We ran r2SCAN+U on PbMnNpO5 (space group P-1) and found that its E_hull is 42 meV per atom, its calculated density is 7.66 g cm⁻³ and its formation energy per atom including spin-orbit coupling is -2.440 eV atom⁻¹.

When orthorhombic Ca₄O₉Ta₂ (space group Pbcn, #60) is calculated with r2SCAN shifted to the HSE06 gap, the direct absorption onset at α = 1 μm⁻¹ is 6.40 eV, the computed E_onset − Eg is 0.13 eV, the direct absorption onset at α = 10 μm⁻¹ is 6.56 eV, the coefficient of direct absorption for 589 nm light is 0.00 per μm and the photovoltaic efficiency limit of a 0.5 μm film from direct optical transitions is 0.0 %.

We ran DFT (r2SCAN) on L21 Ru₂SiTi and found that its electron effective mass is 0.46 m_0.

We ran r2SCAN+rVV10 on monoclinic Br₄SrTl₂ (space group C2/m, #12) and found that its E_hull is 49 meV per atom, its crystal binding energy relative to isolated atoms is 3.34 eV atom⁻¹, its calculated density is 5.73 g cm⁻³ and its formation energy per atom including spin-orbit coupling is -1.493 eV atom⁻¹.